First-principles data

| formula | symmetry | case | functional | remark | result |
|---|---|---|---|---|---|
| MgPbSn2Te4 | #10 | neutral lead-on-tellurium antisite (next to 1 Mg, 2 Pb and 3 Sn), 32 atoms/cell | GGA-PBEsol | - | calculated HOMO-LUMO gap 0.000 eV |
| GeSb4STe6 | #164 | substitutional titanium impurity at the antimony site (next to 6 Te), 1/16 substitution | rVV10 | doubtful | calculated HOMO-LUMO gap 0.000 eV |
| In7SnAs5Sb | #1 | dopants on nearby sites | r²SCAN+rVV10+SOC | - | calculated HOMO-LUMO gap 0.000 eV |
| Cd2Hg2SeTe3 | P-4m2 | - | GGA-PBEsol | - | calculated HOMO-LUMO gap 0.000 eV |
| WAlO4 | #12 | substitutional bismuth impurity at the aluminum site, 1/8 substitution | DFT-LDA | - | calculated HOMO-LUMO gap 0.575 eV |
| kapellasite (H6Cu3ZnO6Cl2) | - | neutral vacant oxygen site, 36 atoms/cell | HSE | - | calculated HOMO-LUMO gap 1.826 eV; total spin moment m_s of the cell 4 Bohr magnetons; largest atomic spin magnetic moment 0.771 Bohr magnetons |
| In5Al2P4Sb3 | #8 | neutral vacant indium site (site 1 of 5), 42 atoms/cell | HSE | - | calculated HOMO-LUMO gap 0.000 eV |
| Ga5AlPSb5 | #1 | neutral aluminum-on-antimony antisite (site 2 of 5), 24 atoms/cell | HSE | - | calculated HOMO-LUMO gap 0.000 eV |
| Sn4GeS4Se6 | #1 | substitutional gallium impurity at the tin site (site 4 of 4), 1/8 substitution | r²SCAN+D3(BJ)+SOC | - | calculated HOMO-LUMO gap 0.000 eV |
| Hf4SnSe9Te | #8 | neutral tin-on-hafnium antisite (site 1 of 4), 30 atoms/cell | vdW-DF-cx | - | calculated HOMO-LUMO gap 0.000 eV |
| Sb4Te3 | #166 | substitutional selenium impurity at the tellurium site (3-fold site), 3.7% Se doping | DFT-LDA | - | calculated HOMO-LUMO gap 0.000 eV |
| InGa3As3Sb | #6 | substitutional carbon impurity at the arsenic site (next to 3 Ga and 1 In), 1/12 substitution | HSE | - | calculated HOMO-LUMO gap 0.000 eV |
| In2S3 | #167 | substitutional titanium impurity at the indium site, 1/16 substitution | HSE | - | calculated HOMO-LUMO gap 0.934 eV; total spin moment m_s of the cell 1 Bohr magnetons; largest atomic spin magnetic moment 0.859 Bohr magnetons |
| epsilon-FeSi | #198 | substitutional iridium impurity at the silicon site, 25% Ir doping | revPBE0 | doubtful: the moment doesn't fit the electron count, so bands are partly filled on this k-mesh | calculated HOMO-LUMO gap 0.000 eV; total spin moment m_s of the cell 9.667 Bohr magnetons; largest atomic spin magnetic moment 2.629 Bohr magnetons |
| Sn3GeSi6 | #8 | substitutional bismuth impurity at the silicon site (site 3 of 6), 1/18 substitution | GGA-PBEsol | - | calculated HOMO-LUMO gap 0.000 eV |
| In4P3Sb | #25 | substitutional selenium impurity at the phosphorus site (site 1 of 2), 1/12 substitution | r²SCAN+rVV10 | - | calculated HOMO-LUMO gap 0.000 eV |